With vdW-DF2, we obtain for Al8Pt [I4/mmm] a density of states N(E) averaged over approximately EF ± 0.4 eV of 0.391 states/eV per atom.

With r2SCAN meta-GGA, we obtain for a neutral V(P) center in P2Pd7Sc [I4/mmm] (periodic cell with 30 atoms) a density of states N(E) averaged over approximately EF ± 0.4 eV of 0.333 states/eV per atom.